| compound | symmetry | system | theory | remark | upper cutoff frequency for 50% of the cumulative phonon thermal conductivity [THz] | phonon mean free path Λ corresponding to a normalized cumulative thermal conductivity of 50% [nm] |
|---|---|---|---|---|---|---|
| zinc-blende BP | F-43m | interstitial Ti, charge +1, 3 unpaired electrons, no free-carrier scattering, 1e20 defects/cm³, 300 K, relaxation-time approximation | PBEsol (partly with r2SCAN force constants) + T-matrix and Boltzmann transport | the same calculation in r2SCAN missed its lab check on dopants that give free carriers; leaves out scattering by the defect's spin or reorientation | 3.2 | 890 |
| α-Al2O3 | R-3c | interstitial P, charge -1, no free-carrier scattering, 1e20 defects/cm³, 300 K, relaxation-time approximation | r2SCAN + T-matrix and Boltzmann transport | this method missed its lab check on dopants that give free carriers; the defect's scattering is probably a little low | 3.6 | 43 |
| ZnInGaO₄ | R3m, rhombohedral | beryllium at the gallium position, ordered model, charge +1, no free-carrier scattering, 1e20 defects/cm³, 300 K, relaxation-time approximation | PBEsol (partly with r2SCAN force constants) + T-matrix and Boltzmann transport | the same calculation in r2SCAN missed its lab check on dopants that give free carriers; the defect's scattering is probably a little low; the real, disordered material conducts heat much less well | 1.3 | 230 |
| BN | F4̄3m, cubic | hydrogen at the nitrogen position, neutral, H relaxed off the site, 1e20 defects/cm³, 300 K, relaxation-time approximation | r2SCAN + T-matrix and Boltzmann transport | this method missed its lab check | 6.1 | 240 |
| zincite (ZnO) | - | lead at the zinc position, neutral, 1e20 defects/cm³, 300 K, relaxation-time approximation | r2SCAN + T-matrix and Boltzmann transport | this method missed its lab check | 2.9 | 34 |